First-principles data

LC-ωPBE-D3(BJ)/SMD//B3LYP-D4 gives the aqueous cleavage of the Si-N bond of Si(OH)F2-NHSiH3 (a cluster model of silicon nitride) by HF2⁻ (3 further explicit waters, etchant at 1 mol/L, associative path) (remark: this method missed its lab check; ωB97M-V's Si-N barriers are far below those from measured etch rates) a Δ‡G at 25 °C (greatest increase from the reactants or any preceding local minimum) of 29.3 kJ/mol and a per-bond log10 TST rate (rate in s⁻¹) for 1 M etchant at T = 25 °C of 7.7. r2SCAN+rVV10 gives Pca2₁ ZrO₂ with 3.12% Ca on cation sites, compensated by vacancies on 1.56% of O sites ((001)-oriented film at -2% epitaxial strain, biaxial, one Zr₃₁CaO₆₃ special quasirandom structure, uniform switching through the t-phase) a V/N_cation at the transition state of 33.14 Å3 and a calculated electronic band gap (at the transition state) of 4.2 eV. r2SCAN meta-GGA gives an O atom (bonded to 3 In; 2.66 Å from the defect) at an O vacancy holding one H (charge -1; as H on metal; the missing O was bonded to 3 In; nearest metals In at 1.6 Å, In at 1.9 Å, In at 2.1 Å, Zn at 3.0 Å and Zn at 3.3 Å) in low-density a-InGaZnO₄ model with ρ = 4.75 g·cm⁻³ (remark: such values missed their lab check; a learned potential made the glass; it may ionize in a larger cell; metals trap two of the electrons, and in HSE06 such forms are almost never as stable as charge +1) a ¹⁷O quadrupolar coupling constant C_Q of -3.10 MHz and an electric-field-gradient (EFG) asymmetry η of 0.60. RPA+rSE@PBEsol//r2SCAN+rVV10 predicts that H₂O adsorption on fluorinated bixbyite Y₂O₃(111), bridging F coverage 3.1 nm⁻² (non-dissociative adsorption, θ = 0.52 nm⁻²) (remark: not checked against measurements) has an adsorption energy (negative if bound) of -1.04 eV. r2SCAN+rVV10 gives Ca and Sn co-doped wurtzite AlN (16.7% and 16.7% of cation sites, respectively) (fully relaxed, single Al₃₂Ca₈Sn₈N₄₈ SQS) an average Z*_Born(N) for directions perpendicular to c of -2.62 e and an average Born effective charge of N along the c axis of -2.72 e. r2SCAN+rVV10 gives cation-deficient wurtzite Zn₀.₆₇Mg₀.₃₃O with 4.17% of cation sites vacant to compensate Sn on 4.17% of cation sites (fully relaxed, single Zn₂₈Mg₁₆Sn₂O₄₈ SQS) (remark: not checked against measurements; functionals disagree widely) an electromechanical coupling coefficient k_t² of 29.2 %. ωB97M-V//r2SCAN+rVV10 gives the reaction Ga(CH3)2* + F* + Al(CH3)3(g) → Ga(CH3)3* + AlF(CH3)2(g) at a top Ga atom (originally bonded to 3 N and 3 F) on GaN(0001), with three F for every four top Ga atoms (1.40 nm² surface cell) (remark: not checked against measurements; a state may be metastable; the polar slab has an unscreened field) a reaction energy for uptake of the ligand of -0.38 eV. optB88-vdW//rev-vdW-DF2 gives the elementary step SiClF₃* + * → SiF₃* + Cl* on tetragonal WSi₂(112) with Si termination (remark: not checked against measurements) a ΔE_r (each adsorbed species calculated separately) of -1.27 eV.